{"formula": "wurtzite beryllium sulfide", "xc": "HSEsol", "remark": "without LO-TO splitting", "ω_max(Γ) [cm-1]": 626}
{"formula": "tetragonal AgAu₂In₂Sn", "sg": "P4̄m2, No. 115", "case": "-0.75% biaxial strain parallel to (001)", "xc": "HSE06", "remark": "without LO-TO splitting", "ω_max(Γ) [cm-1]": 148}